{"formula": "Ar-doped Σ3(110) twist grain boundary in bcc molybdenum", "case": "one segregated atom for every 0.84 nm² of boundary", "xc": "r²SCAN", "remark": "this method missed its lab check", "E_seg,min (from a bulk Mo substitutional site, negative if bound) [eV]": -0.66}
{"formula": "Au at the coincidence interface of Mo(110) with TiN(001)", "case": "one solute atom per 0.84 nm², matched at 12:10 surface cells, rotated by 26.2°, TiN strained by -1.9% and -4.1%", "xc": "r²SCAN", "remark": "not checked against measurements; an idealized interface, with no sites tried inside the TiN", "E_seg,min (from a bulk Mo substitutional site, negative if bound) [eV]": -1.13}